Simulation summary

Task: estimate the HSE06+D3(BJ) result for C8H18N2O4 in C2/m.
Answer: calculated minimum direct energy gap 7.084 eV

Q: What does DFT-PBEsol give for Hf4TiPt3 in Cmmm?
A: The density of states within about 0.2 eV of the Fermi energy is 1.168 states/eV per atom.

Task: estimate the DFT-HSE06 result for Pd9Fe7 in I4/mmm ((110)-plane biaxial strain: +1%) (remark: not the ground state).
Answer: density of states within about 0.4 eV of the Fermi energy 0.198 states/eV per atom, spin polarization near the Fermi level 8.71 % and max. atomic spin moment m_s 3.558 μ_B

Q: What does DFT-HSE06 give for AuCuCs2Cl2Br4 in I4/mmm (-2% uniaxial deformation along [100])?
A: The calculated E_g is 1.3 eV.

Task: estimate the DFT-HSE06 result for a free-standing 2D crystal of PbFBr.
Answer: electron affinity 3.8 eV

Q: What does DFT-HSE06 give for HfTiO4 in P-421m (+1.6% biaxial strain in the (001) plane)?
A: The calculated minimum direct energy gap is 4.076 eV.

Task: estimate the SevenNet-l3i5 (machine-learned potential) result for Cr5Ge in Cmmm (remark: without LO-TO splitting).
Answer: top zone-centre optical mode 286 cm-1

Task: estimate the DFT-r2SCAN result for Cr4Mo2V3 in P-3m1 (pressurized to 20 GPa).
Answer: cell volume per atom 12 Å3/atom